Simulation summary

(101) surface of α-cristobalite SiO2 with a single-silanol density of 4.9 nm⁻², O atom (in C6H15HfO3; bonded to C and Hf; one of 3 alike) of the adsorbed product of the step O-H* + Hf(OEt)4 → O-Hf(OEt)3* + EtOH, coverage = 0.61/nm2 by r²SCAN ΔSCF on r²SCAN+rVV10 geometries (remark: its lab check passed, but had no case like this; the product may have lower forms) -> O 1s XPS peak position on a binding-energy scale zeroed at the adsorbate-free surface's vacuum level and calibrated with one measured line 536.62 eV, O 1s binding energy shift relative to the substrate peak -1.35 eV, initial-state part of BE(O 1s) − BE(substrate O 1s) -0.83 eV, ΔBE_final(O 1s) vs. substrate peak -0.52 eV